Computed values

When the gas-phase reaction IrBr3 + NH3 → IrBr2(NH2) + HBr is calculated with transition-state theory on PBE0-D3(BJ) (remark: not checked against measurements; a ground state's spin is unsure; the products need a change of spin; the barrier from the reactants' complex may be much higher), the log10 of the rate per molecule in s⁻¹ under 100 Pa of the co-reactant (200 °C) is -0.2, the log10 of the rate per molecule in s⁻¹ under 100 Pa of the co-reactant (300 °C) is 0.4 and the log10 of the rate per molecule in s⁻¹ under 100 Pa of the co-reactant (400 °C) is 0.8.